With r2SCAN+rVV10, we obtain for C10H7Cu3I2N2S in #12 an elastic modulus c46 of -2.0 GPa. Calculations on Sr2MnGeSe5 in #36 with r2SCAN+rVV10 yield an elastic modulus c11 of 100 GPa, an elastic modulus c12 of 28.0 GPa, an elastic modulus c13 of 28.7 GPa, an elastic modulus c22 of 53.9 GPa, an elastic modulus c23 of 31.9 GPa and an elastic modulus c33 of 68.1 GPa. With r²SCAN, we obtain for dhcp iron monohydride (remark: elastically unstable) an elastic modulus c11 of 188 GPa, an elastic modulus c12 of 226 GPa, an elastic modulus c13 of 97.8 GPa, an elastic modulus c33 of 212 GPa and an elastic modulus c44 of 36.9 GPa. Calculations on NbNi4Rh in #216 with r²SCAN yield an elastic modulus c11 of 403 GPa, an elastic modulus c12 of 164 GPa and an elastic modulus c44 of 129 GPa. Calculations on C12H8Ag2N4 in #15 with r2SCAN+rVV10 yield an elastic modulus c46 of -1.6 GPa. With r2SCAN+U, we obtain for YVF6 in Fm-3m an elastic modulus c11 of 239 GPa, an elastic modulus c12 of 19.8 GPa and an elastic modulus c44 of 14.9 GPa. With r2SCAN+rVV10, we obtain for BaHgS2 in #26 an elastic modulus c11 of 72.6 GPa, an elastic modulus c12 of 29.9 GPa, an elastic modulus c13 of 26.2 GPa, an elastic modulus c22 of 64.1 GPa, an elastic modulus c23 of 33.0 GPa and an elastic modulus c33 of 66.9 GPa. With r²SCAN, we obtain for NiCu4Zn5 in #123 an elastic modulus c11 of 156 GPa, an elastic modulus c12 of 128 GPa, an elastic modulus c13 of 140 GPa, an elastic modulus c33 of 140 GPa, an elastic modulus c44 of 105 GPa and an elastic modulus c66 of 89.6 GPa. With r²SCAN, we obtain for YAu2In2 in #59 an elastic modulus c11 of 130 GPa, an elastic modulus c12 of 53.9 GPa, an elastic modulus c13 of 63.9 GPa, an elastic modulus c22 of 119 GPa, an elastic modulus c23 of 64.2 GPa and an elastic modulus c33 of 121 GPa. With r²SCAN, we obtain for Rh2TaIn in #139 an elastic modulus c11 of 272 GPa, an elastic modulus c12 of 196 GPa, an elastic modulus c13 of 185 GPa, an elastic modulus c33 of 331 GPa, an elastic modulus c44 of 89.9 GPa and an elastic modulus c66 of 147 GPa. With r²SCAN, we obtain for BaAg2HfF8 in P2/m an elastic modulus c46 of -3.6 GPa. Calculations on silver sulphide in #63 with r²SCAN yield an elastic modulus c44 of 5.3 GPa, an elastic modulus c55 of 8.5 GPa and an elastic modulus c66 of 8.6 GPa. Calculations on Zn3GaO4 in I-42m with r²SCAN yield an elastic modulus c11 of 178 GPa, an elastic modulus c12 of 125 GPa, an elastic modulus c13 of 124 GPa, an elastic modulus c33 of 178 GPa, an elastic modulus c44 of 55.2 GPa and an elastic modulus c66 of 55.1 GPa. Calculations on La4PtAg3 in P4/mmm with r²SCAN yield an elastic modulus c11 of 85.3 GPa, an elastic modulus c12 of 48.0 GPa, an elastic modulus c13 of 50.9 GPa, an elastic modulus c33 of 82.9 GPa, an elastic modulus c44 of 13.6 GPa and an elastic modulus c66 of 19.0 GPa. Calculations on Sr6BiSb2As in #14 with r2SCAN+rVV10 yield an elastic modulus c46 of -2.5 GPa. With r²SCAN, we obtain for MgIr2Zn in #12 an elastic modulus c46 of 26.1 GPa. With r²SCAN, we obtain for Sr2ZnGe2Si in #194 an elastic modulus c11 of 116 GPa, an elastic modulus c12 of 32.7 GPa, an elastic modulus c13 of 30.1 GPa, an elastic modulus c33 of 74.0 GPa and an elastic modulus c44 of 40.5 GPa. With r²SCAN, we obtain for Ni3AuSb8 in R-3 an elastic modulus c15 of 2.4 GPa. With r²SCAN, we obtain for Ca2Pt2GaSn3 in Cm an elastic modulus c44 of 63.6 GPa, an elastic modulus c55 of 32.5 GPa, an elastic modulus c66 of 33.4 GPa, an elastic modulus c15 of -3.6 GPa, an elastic modulus c25 of 0.4 GPa and an elastic modulus c35 of -1.3 GPa. With r²SCAN, we obtain for CaP4 in #14 an elastic modulus c46 of 1.1 GPa. Calculations on Nb2MoSe6 in C2/m with r2SCAN+rVV10 yield an elastic modulus c46 of 17.8 GPa. With r²SCAN, we obtain for Sc5HfN5 in #12 an elastic modulus c11 of 382 GPa, an elastic modulus c12 of 96.2 GPa, an elastic modulus c13 of 91.1 GPa, an elastic modulus c22 of 399 GPa, an elastic modulus c23 of 94.4 GPa and an elastic modulus c33 of 389 GPa. Calculations on Y4SbPS2 in #10 with r²SCAN yield an elastic modulus c11 of 150 GPa, an elastic modulus c12 of 42.4 GPa, an elastic modulus c13 of 55.7 GPa, an elastic modulus c22 of 153 GPa, an elastic modulus c23 of 57.5 GPa and an elastic modulus c33 of 138 GPa. Calculations on GaTeS3 in P21/c with r2SCAN+rVV10 yield an elastic modulus c44 of 15.8 GPa, an elastic modulus c55 of 15.5 GPa, an elastic modulus c66 of 10.9 GPa, an elastic modulus c15 of -2.0 GPa, an elastic modulus c25 of 8.1 GPa and an elastic modulus c35 of -7.3 GPa. Calculations on AgBSe2 in #15 with r2SCAN+rVV10 yield an elastic modulus c46 of 0.6 GPa. With r²SCAN, we obtain for RhPtGa in #62 an elastic modulus c44 of 81.7 GPa, an elastic modulus c55 of 69.1 GPa and an elastic modulus c66 of 85.6 GPa. Calculations on YTiO3F in #12 with r²SCAN yield an elastic modulus c11 of 163 GPa, an elastic modulus c12 of 78.8 GPa, an elastic modulus c13 of 69.5 GPa, an elastic modulus c22 of 223 GPa, an elastic modulus c23 of 54.3 GPa and an elastic modulus c33 of 145 GPa. With r²SCAN, we obtain for ZrCuZn3 in #11 an elastic modulus c11 of 134 GPa, an elastic modulus c12 of 86.8 GPa, an elastic modulus c13 of 103 GPa, an elastic modulus c22 of 202 GPa, an elastic modulus c23 of 78.1 GPa and an elastic modulus c33 of 187 GPa. With r²SCAN, we obtain for Y3Pt2Si2 in #63 an elastic modulus c44 of 72.3 GPa, an elastic modulus c55 of 78.3 GPa and an elastic modulus c66 of 53.8 GPa. With r2SCAN+rVV10, we obtain for zirconium(IV) sulfide in #166 an elastic modulus c11 of 139 GPa, an elastic modulus c12 of 28.7 GPa, an elastic modulus c13 of 9.9 GPa, an elastic modulus c33 of 32.5 GPa, an elastic modulus c44 of 4.1 GPa and an elastic modulus c14 of -1.2 GPa. Calculations on C9H14CdN3NaO10 in P-1 with r2SCAN+rVV10 yield an elastic modulus c45 of 2.0 GPa, an elastic modulus c46 of 1.1 GPa and an elastic modulus c56 of 6.0 GPa. Calculations on Zn2CrTa2O8 in #2 with r2SCAN+U yield an elastic modulus c24 of -15.5 GPa, an elastic modulus c25 of 4.9 GPa, an elastic modulus c26 of 10.7 GPa, an elastic modulus c34 of -14.3 GPa, an elastic modulus c35 of 13.3 GPa and an elastic modulus c36 of 6.5 GPa.